[r2SCAN meta-GGA] Na3AgSn2O2H2F10 (No. 1): shear modulus = 16 GPa, Young's modulus E = 43 GPa
[r2SCAN meta-GGA] Mo7Si3 (No. 69): ρ = 8.57 g/cm^3, energy above the convex hull of competing phases = 121 meV atom⁻¹, cohesive energy (E_coh) = 5.58 eV per atom, density of states at the Fermi energy = 0.50 per eV per atom
[HSE06 hybrid DFT] cadmium oxide (No. 216): calculated band gap = 0.99 eV [lab value: CdO (Fm-3m): optical gap = 2.5 eV (direct)]
[r2SCAN meta-GGA] iron(II) selenide (No. 119): magnetization M = 0.00 μB/atom
[r²SCAN+rVV10] V4Mo3O19 (P21/m): magnetization M = 0.00 μB/atom
[r²SCAN+rVV10] NiSO3·5H2O (P1): shear modulus = 20 GPa, Young's modulus E = 51 GPa
[r2SCAN meta-GGA] Sr4O3 (P4/nmm): ρ = 4.38 g/cm^3, energy above the convex hull of competing phases = 42 meV atom⁻¹, cohesive energy (E_coh) = 4.75 eV per atom, density of states at the Fermi energy = 0.06 per eV per atom
[r²SCAN+rVV10] Zn2Sb2S5 (No. 62), without spin polarization: calculated minimum direct energy gap = 1.17 eV
[r²SCAN+rVV10] NiBTe3 (No. 58): ρ = 6.98 g/cm^3, energy above the convex hull of competing phases = 212 meV atom⁻¹, cohesive energy (E_coh) = 3.68 eV per atom, density of states at the Fermi energy = 0.43 per eV per atom
[r2SCAN meta-GGA] ordered Mg0.5Zn0.5Te (No. 122): magnetization M = 0.00 μB/atom
[r2SCAN meta-GGA] Sc3Ge2 (No. 160): heat of formation = -0.89 eV per atom
[r2SCAN meta-GGA] Co2KS2 (No. 139) (remark: the magnetic order is undecided): magnetization M = 1.00 μB/atom